When cubic Ba₂YbReO₆ (space group Fm3̄m) is calculated with DFT-r2SCAN, the magnitude of the O quadrupole coupling constant is 2.00 MHz and the frequency of the uppermost O NQR line is 0.601 MHz.
We ran DFT-r2SCAN on monoclinic Sr₃CaNi (space group P2₁/m) and found that its magnitude of the Ni quadrupole coupling constant is 10.9 MHz and its frequency of the uppermost Ni NQR line is 5.46 MHz.
When cubic Ca₃Ni₄Zn₄ (space group I4̄3m) is calculated with DFT-r2SCAN, the magnitude of the Ni quadrupole coupling constant is 5.81 MHz, the frequency of the uppermost Ni NQR line is 2.91 MHz, the main component V_zz of the EFG tensor at Zn is -7.64 ×10²¹ V/m², the EFG asymmetry parameter η at the Zn site is 0.00, the magnitude of the Zn quadrupole coupling constant is 22.5 MHz and the frequency of the uppermost Zn NQR line is 6.76 MHz.
When C6H16Cl2GeN8 (space group C2/c) is calculated with r2SCAN+rVV10, the magnitude of the Cl quadrupole coupling constant is 38.0 MHz and the frequency of the uppermost Cl NQR line is 19.0 MHz.
When HfZrSbAs (space group P-3m1) is calculated with DFT-r2SCAN, the magnitude of the Zr quadrupole coupling constant is 8.77 MHz, the frequency of the uppermost Zr NQR line is 2.63 MHz, the main component V_zz of the EFG tensor at Sb is -3.25 ×10²¹ V/m², the EFG asymmetry parameter η at the Sb site is 0.00, the magnitude of the Sb quadrupole coupling constant is 42.7 MHz and the frequency of the uppermost Sb NQR line is 12.8 MHz.
We ran DFT-r2SCAN on monoclinic Mg₈Pd₂Zn (space group C2/m) and found that its magnitude of the Zn quadrupole coupling constant is 8.01 MHz and its frequency of the uppermost Zn NQR line is 2.26 MHz.
We ran r2SCAN+rVV10 on monoclinic C₁₀H₈I₂N₂Zn (space group C2/c) and found that its magnitude of the Zn quadrupole coupling constant is 10.5 MHz, its frequency of the uppermost Zn NQR line is 2.99 MHz, its main component V_zz of the EFG tensor at I is 37.5 ×10²¹ V/m², its EFG asymmetry parameter η at the I site is 0.12, its magnitude of the I quadrupole coupling constant is 625 MHz and its frequency of the uppermost I NQR line is 187 MHz.
When GaZr2(PO4)3 (space group R-3c) is calculated with DFT-r2SCAN, the magnitude of the Zr quadrupole coupling constant is 7.54 MHz, the frequency of the uppermost Zr NQR line is 2.26 MHz, the main component V_zz of the EFG tensor at P is 0.39 ×10²¹ V/m² and the EFG asymmetry parameter η at the P site is 0.53.
We ran DFT-r2SCAN on tetragonal Ag₆MgS₄ (space group P4₂/nmc) and found that its magnitude of the S quadrupole coupling constant is 5.52 MHz and its frequency of the uppermost S NQR line is 2.85 MHz.
We ran DFT-r2SCAN on baddeleyite-type niobium oxynitride (space group P2₁/c) and found that its magnitude of the O quadrupole coupling constant is 1.73 MHz, its frequency of the uppermost O NQR line is 0.461 MHz, its main component V_zz of the EFG tensor at N is 1.15 ×10²¹ V/m², its EFG asymmetry parameter η at the N site is 0.43, its magnitude of the N quadrupole coupling constant is 0.569 MHz and its frequency of the uppermost N NQR line is 0.489 MHz.
When tetragonal YAgO (space group P4/nmm) is calculated with DFT-r2SCAN, the magnitude of the O quadrupole coupling constant is 0.727 MHz and the frequency of the uppermost O NQR line is 0.218 MHz.
We ran DFT-r2SCAN on Ti6Co2Ni (space group Fmmm) and found that its magnitude of the Ni quadrupole coupling constant is 1.49 MHz and its frequency of the uppermost Ni NQR line is 0.792 MHz.
When triclinic C₁₂H₁₃NO₄S (space group P1̄) is calculated with r2SCAN+rVV10, the magnitude of the S quadrupole coupling constant is 3.71 MHz and the frequency of the uppermost S NQR line is 1.90 MHz.
When monoclinic CsAlP₂Se₂S₅ (space group C2) is calculated with r2SCAN+rVV10, the magnitude of the Al quadrupole coupling constant is 3.22 MHz, the frequency of the uppermost Al NQR line is 0.949 MHz, the main component V_zz of the EFG tensor at P is 3.29 ×10²¹ V/m², the EFG asymmetry parameter η at the P site is 0.25, the main component V_zz of the EFG tensor at Se is 46.9 ×10²¹ V/m² and the EFG asymmetry parameter η at the Se site is 0.38.
We ran DFT-r2SCAN on tetragonal Pd₂ZnAl (space group P4/mmm) and found that its magnitude of the Zn quadrupole coupling constant is 1.55 MHz, its frequency of the uppermost Zn NQR line is 0.465 MHz and its main component V_zz of the EFG tensor at Al is -0.01 ×10²¹ V/m².
We ran DFT-r2SCAN on tetragonal Ti₂CrNi (space group P4/mmm) and found that its magnitude of the Cr quadrupole coupling constant is 11.8 MHz, its frequency of the uppermost Cr NQR line is 5.90 MHz, its main component V_zz of the EFG tensor at Ni is -2.32 ×10²¹ V/m², its EFG asymmetry parameter η at the Ni site is 0.00, its magnitude of the Ni quadrupole coupling constant is 9.08 MHz and its frequency of the uppermost Ni NQR line is 4.54 MHz.
When trigonal BaSrVF₆ (space group P3̄1c) is calculated with r2SCAN+U, the magnitude of the Sr quadrupole coupling constant is 49.0 MHz, the frequency of the uppermost Sr NQR line is 8.17 MHz, the main component V_zz of the EFG tensor at V is 0.14 ×10²¹ V/m², the EFG asymmetry parameter η at the V site is 0.00, the magnitude of the V quadrupole coupling constant is 0.177 MHz and the frequency of the uppermost V NQR line is 0.038 MHz.
We ran DFT-r2SCAN on orthorhombic YbMgGe (space group Pnma) and found that its magnitude of the Ge quadrupole coupling constant is 30.8 MHz and its frequency of the uppermost Ge NQR line is 5.13 MHz.
We ran DFT-r2SCAN on monoclinic NaNbO₂F₂ (space group P2₁/c) and found that its magnitude of the Nb quadrupole coupling constant is 38.2 MHz and its frequency of the uppermost Nb NQR line is 6.07 MHz.
When monoclinic BaCaFeF₇ (space group P2₁/c) is calculated with r2SCAN+U, the magnitude of the Ca quadrupole coupling constant is 2.48 MHz, the frequency of the uppermost Ca NQR line is 0.520 MHz, the main component V_zz of the EFG tensor at Fe is -2.70 ×10²¹ V/m² and the EFG asymmetry parameter η at the Fe site is 0.96.
When monoclinic TlAgMnBr₅ (space group C2/c) is calculated with r2SCAN+U+rVV10, the magnitude of the Mn quadrupole coupling constant is 6.07 MHz and the frequency of the uppermost Mn NQR line is 1.72 MHz.
We ran DFT-r2SCAN on monoclinic NiPd₂Te₄ (space group C2/m) and found that its magnitude of the Pd quadrupole coupling constant is 21.6 MHz and its frequency of the uppermost Pd NQR line is 6.14 MHz.
When hexagonal Hf₅In₃B (space group P6₃/mcm) is calculated with DFT-r2SCAN, the magnitude of the B quadrupole coupling constant is 0.604 MHz and the frequency of the uppermost B NQR line is 0.302 MHz.
When triclinic CuC₁₀N₂H₆I₄Br₂ (space group P1̄) is calculated with r2SCAN+rVV10, the magnitude of the N quadrupole coupling constant is 2.45 MHz, the frequency of the uppermost N NQR line is 1.98 MHz, the main component V_zz of the EFG tensor at Br is 26.6 ×10²¹ V/m², the EFG asymmetry parameter η at the Br site is 0.53, the magnitude of the Br quadrupole coupling constant is 199 MHz and the frequency of the uppermost Br NQR line is 104 MHz.
When CuC10N2H6Br6 (space group P-1) is calculated with r2SCAN+rVV10, the magnitude of the N quadrupole coupling constant is 2.53 MHz and the frequency of the uppermost N NQR line is 2.04 MHz.
When TaCrP (space group Pnma) is calculated with DFT-r2SCAN, the magnitude of the Cr quadrupole coupling constant is 6.74 MHz, the frequency of the uppermost Cr NQR line is 3.37 MHz, the main component V_zz of the EFG tensor at P is 2.06 ×10²¹ V/m² and the EFG asymmetry parameter η at the P site is 0.21.
We ran r2SCAN+rVV10 on monoclinic KHgICl₂ (space group P2₁/m) and found that its magnitude of the I quadrupole coupling constant is 1155 MHz and its frequency of the uppermost I NQR line is 347 MHz.
When orthorhombic ZrMnGa (space group Imma) is calculated with DFT-r2SCAN, the magnitude of the Mn quadrupole coupling constant is 21.3 MHz, the frequency of the uppermost Mn NQR line is 5.88 MHz, the main component V_zz of the EFG tensor at Ga is 5.29 ×10²¹ V/m², the EFG asymmetry parameter η at the Ga site is 0.72, the magnitude of the Ga quadrupole coupling constant is 21.9 MHz and the frequency of the uppermost Ga NQR line is 11.9 MHz.
We ran r2SCAN+U on orthorhombic Ti₂VO₆ (space group Pnnm) and found that its magnitude of the V quadrupole coupling constant is 2.02 MHz and its frequency of the uppermost V NQR line is 0.430 MHz.
We ran DFT-r2SCAN on orthorhombic La₂CuAl (space group Imm2) and found that its magnitude of the Al quadrupole coupling constant is 4.84 MHz and its frequency of the uppermost Al NQR line is 1.33 MHz.
We ran DFT-r2SCAN on Ba2SrAl2Ge2 (space group Immm) and found that its magnitude of the Sr quadrupole coupling constant is 20.3 MHz, its frequency of the uppermost Sr NQR line is 3.13 MHz, its main component V_zz of the EFG tensor at Al is -1.47 ×10²¹ V/m², its EFG asymmetry parameter η at the Al site is 0.62, its magnitude of the Al quadrupole coupling constant is 5.22 MHz and its frequency of the uppermost Al NQR line is 1.47 MHz.
We ran DFT-r2SCAN on BaCaGa2Si2 (space group P63/mmc) and found that its magnitude of the Ca quadrupole coupling constant is 1.06 MHz, its frequency of the uppermost Ca NQR line is 0.226 MHz, its main component V_zz of the EFG tensor at Ga is 3.30 ×10²¹ V/m², its EFG asymmetry parameter η at the Ga site is 0.00, its magnitude of the Ga quadrupole coupling constant is 13.6 MHz and its frequency of the uppermost Ga NQR line is 6.82 MHz.